DFT results

thermal ALD of TiSi2 on Si-terminated C54-TiSi2(111) from TiCpCl3, then SiH4, then H2, doses: 10 Pa for 2 s then 100 Pa for 10 s then 100 Pa for 10 s, with 5 s purges
functional: a mean-field microkinetic model on RPBE//rev-vdW-DF2 (worse than guessing on published processes)
remark: this model missed its lab check; the model has no sink for the precursor's carbon, so any that stays limits growth; saturation is unsure, as dense layers rebuild the surface; no growth of TiSi2; that may be false, as this functional puts deposition too far uphill
net growth per cycle (GPC) of Si at 100 °C: 0.00 atoms/nm²
net growth per cycle (GPC) of Ti at 100 °C: 0.00 atoms/nm²
net growth per cycle (GPC) of Si at 200 °C: 0.00 atoms/nm²
net growth per cycle (GPC) of Ti at 200 °C: 0.00 atoms/nm²
net growth per cycle (GPC) of Si at 300 °C: 0.00 atoms/nm²
net growth per cycle (GPC) of Ti at 300 °C: 0.00 atoms/nm²

thermal atomic layer deposition of TaSi$_{2}$ on the Si-terminated TaSi$_{2}$(10$\bar{1}$2) surface using TaCp(CO)4 followed by SiH$_{2}$I$_{2}$, doses: 10 Pa for 2 s then 100 Pa for 10 s, with 5 s purges
functional: a mean-field microkinetic model on RPBE//rev-vdW-DF2 (worse than guessing on published processes)
remark: this model missed its lab check; the model has no sink for the precursor's carbon, so any that stays limits growth; saturation is unsure, as dense layers rebuild the surface; no growth of TaSi2; that may be false, as this functional puts deposition too far uphill
net growth per cycle (GPC) of Si at 100 °C: 0.00 atoms/nm²
net growth per cycle (GPC) of Ta at 100 °C: 0.00 atoms/nm²
net growth per cycle (GPC) of Si at 200 °C: 0.00 atoms/nm²
net growth per cycle (GPC) of Ta at 200 °C: 0.00 atoms/nm²
net growth per cycle (GPC) of Si at 300 °C: 0.00 atoms/nm²
net growth per cycle (GPC) of Ta at 300 °C: 0.00 atoms/nm²

thermal ALD of WSi2 on Si-terminated tetragonal WSi2(112) from W((CH3)3CN)2(N(CH3)2)2, then Si2H6, doses: 10 Pa for 2 s then 100 Pa for 10 s, with 5 s purges
functional: a mean-field microkinetic model on rev-vdW-DF2 (worse than guessing on published processes)
remark: this model missed its lab check; growth from the precursor alone may be false; the model has no sink for the precursor's carbon, so any that stays limits growth; saturation is unsure, as dense layers rebuild the surface; no growth of WSi2, with solid Si3N4 favoured; that may be false, as this functional puts deposition too far uphill
net growth per cycle (GPC) of Si at 100 °C: 0.00 atoms/nm²
net growth per cycle (GPC) of W at 100 °C: 0.00 atoms/nm²
net growth per cycle (GPC) of Si at 200 °C: 0.00 atoms/nm²
net growth per cycle (GPC) of W at 200 °C: 0.00 atoms/nm²
net growth per cycle (GPC) of Si at 400 °C: 0.00 atoms/nm²
net growth per cycle (GPC) of W at 400 °C: 0.00 atoms/nm²